HSE06 predicts that trigonal In3 P1 S3 Sn1 (P3m1, #156) has a calculated E<sub>gap</sub> of 1.09 eV.
HSE06 gives rhombohedral ordered In<sub>0.5</sub>Ga<sub>0.5</sub>Se (R3m, #160) a calculated E<sub>gap</sub> of 1.27 eV.